DFT results

At the GGA-PBEsol level, indium replacing ruthenium in B2 RuAl in Pm3̄m (remark: not checked against measurements) shows a relaxation volume of 7.7 Å^3, a rate of change of formation energy with (001) in-plane biaxial tensile strain of -110 meV/% and a formation energy change per unit tensile strain under [100] uniaxial stress of -37 meV/%. According to r²SCAN, a substitutional iridium atom in Cu in Fm3̄m has a defect relaxation volume (216-site supercell) of 3.9 Å^3, a d_min(defect–Cu) of 2.56 Å and a Bader net charge of the iridium atom forming the defect of -0.68 e.